First-principles data

1. WIr, slab cut parallel to the (100) plane, with a thickness of about 11 Å: DFT (PBEsol) work function 5.1 eV
2. MgLu, slab cut parallel to the (11-20) plane, with a thickness of about 10 Å: PW91 work function 2.6 eV
3. Ni3S2 in R32, no. 155, (10-11) face, d_slab = 8.1 Å: DFT (PBE) work function 4.6 eV
4. beta-Co, (001) face, d_slab = 3.5 Å: DFT (PBEsol) work function 4.8 eV; vs measured: Co (fcc, Fm-3m): work function 5 eV
5. hcp Ru, (10-10) face, d_slab = 7.0 Å: DFT (PBE) work function 4.8 eV; vs measured: work function 4.6 eV (single crystal, (10-10) face, recommended from several methods)
6. PdCd3 in Pm-3m, no. 221, (111) face, d_slab = 4.8 Å: DFT (PBEsol) work function 4.3 eV
7. B2 MnPd in Pm-3m, (110) surface, 17.4 Å film: r2SCAN meta-GGA (remark: not the ground state) work function 4.5 eV
8. C, F on a lattice site in a sheet, 1 out of 32: DFT (PBEsol) work function 4.9 eV
9. VO2(R), (100) face, d_slab = 11.3 Å: DFT (PBEsol) work function 5.8 eV; vs measured: VO2 (P21/c): work function 4.81 eV
10. tetragonal LaC2 in I4/mmm, (110) surface, 11.2 Å film: DFT (PBE) work function 2.4 eV
11. InGaBi2 in P42/nmc, no. 137, (001) face, d_slab = 9.9 Å: PW91 work function 4.3 eV
12. WSeTe, Nb at the W position in a sheet, 1 out of 12: r2SCAN meta-GGA (remark: doubtful) work function 5.1 eV